Computed values

Q: What does PBE+D3(BJ) give for a sheet of Bi3SbSe6?
A: The ΔHf is -0.31 eV atom⁻¹.